Calculations on NaHf2Al7Si in No. 129 with r2SCAN yield a bulk modulus K of 73 GPa.
With r2SCAN, we obtain for Ti4C3N in No. 166 a mass per unit volume of 5.03 g/cm³, an energy relative to competing phases of 8 meV/atom, an E_coh of 7.04 eV/atom and a density of states at the Fermi level of 0.18 per eV per atom.
Calculations on Th2Hf3 in No. 57 with r2SCAN yield an elastic shear modulus of 47 GPa and an elastic modulus of 116 GPa.
With r²SCAN+rVV10, we obtain for KBa7Fe3GeS16 in No. 6 a mass per unit volume of 4.03 g/cm³, an energy relative to competing phases of 56 meV/atom, an E_coh of 4.56 eV/atom and a density of states at the Fermi level of 0.09 per eV per atom.